HSE06 run on interstitial O in a-InGaZnO4 at a reduced density of 5.24 g/cm³, at a site where it rests at charge 0 as a peroxide ion, with O bonded to In at 2.18 Å, In at 2.21 Å, and O bonded to Ga at 1.96 Å, In at 2.22 Å, Fermi level at the conduction band minimum, against ½O2 (remark: a learned potential made the glass; not checked against measurements, and a related check on crystals missed; a single hole may be bound too weakly; one site in one model; a lower form of another sort isn't counted) finished: formation energy (charge -1) = -0.16 eV
HSE06-D3(BJ)//r2SCAN+rVV10 run on OH-terminated α-cristobalite SiO2(101), 4.9 single SiOH/nm², reaction O-SiMe2(NMe2)* + H2O2 → O-SiMe2(OOH)* + HNMe2 (co-reactant's ligand exchange; following O-H* + SiMe2(NMe2)2 → O-SiMe2(NMe2)* + HNMe2; the grafted Si is bonded to one O of the surface), 1.63 nm² cell (remark: not checked against measurements) finished: adsorption energy before reaction (negative if bound) = -0.72 eV, reaction energy (from the separated reactants to the separated products) = -0.26 eV, reaction energy (from the separated reactants to the separated products, at the best site found) = -0.35 eV, reaction energy (from the separated reactants to the adsorbed products, before desorption) = -1.28 eV, desorption energy of the gaseous product = 1.01 eV